transition state in the aqueous cleavage of the Ga-N bond of [Ga(OH)3-NH2]⁻ (a cluster model of GaN in an alkali) by acid hydrolysis with H3O⁺, 3 further explicit waters, etchant at 1 mol/L, hydrolysis; at this point: Ga-N breaks | ωB97M-V/SMD//B3LYP-D4 | Wiberg bond index (WBI) for the Ga-N bond to the departing group 0.10 | IAO charge on the central Ga atom 1.35 e | IAO charge q(N) of the leaving atom -0.84 e
third transition state in the aqueous cleavage of the Ga-N bond of Ga(OH)2(H2O)-NHGa(OH)2(H2O) (a cluster model of GaN) by HF2⁻ with NH4⁺, 3 further explicit waters, etchant at 1 mol/L, its parts already together, a path on which the metal first binds the new group; at this point: Ga-N breaks | ωB97M-V/SMD//B3LYP-D4 | Wiberg bond index (WBI) for the Ga-N bond to the departing group 0.09 | IAO charge on the central Ga atom 1.42 e | IAO charge q(N) of the leaving atom -0.99 e
the second transition state in the aqueous cleavage of the Ga-N bond of Ga(OH)2(H2O)-NH2 (a cluster model of GaN) by HCl, 3 further explicit waters, etchant at 1 mol/L, its parts already together, a path on which the metal first binds the new group; at this point: Ga-N breaks | ωB97M-V/SMD//B3LYP-D4 | Wiberg bond index (WBI) for the Ga-N bond to the departing group 0.10 | IAO charge on the central Ga atom 1.20 e | IAO charge q(N) of the leaving atom -0.84 e
transition state in the aqueous cleavage of the Ga-N bond of Ga(OH)2(H2O)-NHGa(OH)2(H2O) (a cluster model of GaN) by acid hydrolysis with H3O⁺, 3 further explicit waters, etchant at 1 mol/L, hydrolysis; at this point: Ga-N breaks | ωB97M-V/SMD//B3LYP-D4 | Wiberg bond index (WBI) for the Ga-N bond to the departing group 0.09 | IAO charge on the central Ga atom 1.38 e | IAO charge q(N) of the leaving atom -0.99 e
the first transition state in the aqueous cleavage of the Ga-N bond of GaCl2(H2O)-NH2 (a cluster model of GaN) by HBr, 3 further explicit waters, etchant at 1 mol/L, its parts already together, a path on which the metal first binds the new group; at this point: Ga-Br forms | ωB97M-V/SMD//B3LYP-D4 | Wiberg bond index (WBI) for the Ga-N bond to the departing group 0.50 | IAO charge on the central Ga atom 0.96 e | IAO charge q(N) of the leaving atom -0.78 e | Ga-Br WBO (bond being formed) 0.38
the first transition state in the aqueous cleavage of the Ga-N bond of Ga(OH)2(H2O)-NH2 (a cluster model of GaN) by H3PO4, 3 further explicit waters, etchant at 1 mol/L, a path on which the metal first binds the new group; at this point: Ga-O forms and 2 H transfers | ωB97M-V/SMD//B3LYP-D4 | Wiberg bond index (WBI) for the Ga-N bond to the departing group 0.46 | IAO charge on the central Ga atom 1.34 e | IAO charge q(N) of the leaving atom -0.77 e | Ga-O WBO (bond being formed) 0.15
transition state 2 of the aqueous-phase Ga(OH)₂(H₂O)-NHGa(OH)₂(H₂O) + H₂SO₄ reaction (Ga–N scission, cluster model of GaN), 3 further explicit waters, etchant at 1 mol/L, its parts already together, a path on which the metal first binds the new group; at this point: Ga-N breaks | ωB97M-V/SMD//B3LYP-D4 | Wiberg bond index (WBI) for the Ga-N bond to the departing group 0.08 | IAO charge on the central Ga atom 1.35 e | IAO charge q(N) of the leaving atom -0.99 e
the first transition state in the aqueous cleavage of the Ga-N bond of GaCl2(H2O)-NH2 (a cluster model of GaN) by HCl, 3 further explicit waters, etchant at 1 mol/L, its parts already together, a path on which the metal first binds the new group; at this point: Ga-Cl forms | ωB97M-V/SMD//B3LYP-D4 | Wiberg bond index (WBI) for the Ga-N bond to the departing group 0.51 | IAO charge on the central Ga atom 0.99 e | IAO charge q(N) of the leaving atom -0.78 e | Ga-Cl WBO (bond being formed) 0.30
the first transition state in the aqueous cleavage of the Ga-N bond of [Ga(OH)3-NH2]⁻ (a cluster model of GaN in an alkali) by HCl, 3 further explicit waters, etchant at 1 mol/L, its parts already together, a path on which the metal first binds the new group; at this point: Ga-Cl forms | ωB97M-V/SMD//B3LYP-D4 | Wiberg bond index (WBI) for the Ga-N bond to the departing group 0.47 | IAO charge on the central Ga atom 1.30 e | IAO charge q(N) of the leaving atom -0.77 e | Ga-Cl WBO (bond being formed) 0.13
first transition structure for scission of the Ga-N bond of Ga(OH)₂(H₂O)-NHGa(OH)₂(H₂O), a molecular model of GaN, by the F⁻ ion in water, 3 further explicit waters, etchant at 1 mol/L, a path on which the metal first binds the new group; at this point: Ga-F forms | ωB97M-V/SMD//B3LYP-D4 | Wiberg bond index (WBI) for the Ga-N bond to the departing group 0.54 | IAO charge on the central Ga atom 1.34 e | IAO charge q(N) of the leaving atom -0.96 e | Ga-F WBO (bond being formed) 0.15
intermediate (IM) on the aqueous-phase pathway for Ga–N bond breaking by HF in the Ga(OH)₂(H₂O)-NH₂ cluster model of GaN, 3 further explicit waters, etchant at 1 mol/L, a path on which the metal first binds the new group; at this point: with the bond whole and a new group other than water on the metal | ωB97M-V/SMD//B3LYP-D4 | Wiberg bond index (WBI) for the Ga-N bond to the departing group 0.49 | IAO charge on the central Ga atom 1.43 e | IAO charge q(N) of the leaving atom -0.80 e | bond order (Wiberg) of the new Ga–F linkage 0.57
the first transition state in the aqueous cleavage of the Ga-N bond of [Ga(OH)3-NH2]⁻ (a cluster model of GaN in an alkali) by HF, 3 further explicit waters, etchant at 1 mol/L, a path on which the metal first binds the new group; at this point: Ga-F forms | ωB97M-V/SMD//B3LYP-D4 | Wiberg bond index (WBI) for the Ga-N bond to the departing group 0.44 | IAO charge on the central Ga atom 1.31 e | IAO charge q(N) of the leaving atom -0.78 e | Ga-F WBO (bond being formed) 0.12